Simulation summary

formula & symmetry & system & method & remark & result \\
\hline
PbSi4C5 & R3m & neutral Si vacancy (site 2 of 4), 30-atom cell, from the pure elements & PBE+D3 & doubtful: it includes the strain energy of another functional's geometry & defect formation enthalpy ΔH_f 0.63 eV \\
FeB & I41/amd & (110) slab, 4.1 Å film & r2SCAN & - & DOS within ~0.2 eV of E_F 0.545 states/eV per atom; spin polarisation in the vicinity of the Fermi level -29.82 %; largest local spin magnetic moment μ_spin 2.287 μB \\
Mn & Fm-3m & - & optB88-vdW & doubtful & DOS within ~0.4 eV of E_F 1.528 states/eV per atom \\
GeSi3O8 & C2 & neutral silicon vacancy defect (VSi) (site 1 of 2), 24-atom cell & PBEsol & - & average displacement of first-nearest-neighbor atoms away from the defect site -0.224 Å; maximum change in position of a host atom 0.527 Å \\
MnNiP & P-62m & - & PBEsol & - & unit cell dimension a 5.779 Å; unit-cell edge length c 3.403 Å \\
Sc3InN4 & R-3m & neutral interstitial lithium atom (Li_i), 32-atom cell, from the pure elements & r2SCAN & - & defect formation enthalpy ΔH_f 2.65 eV \\
WMoTe4 & Pmma & - & WC & doubtful: it includes the strain energy of another functional's geometry & heat of formation -0.14 eV/atom \\
Zr3Ti2VC6 & C2/m & (010) slab, 14.3 Å film & r2SCAN & - & WF 3.23 eV \\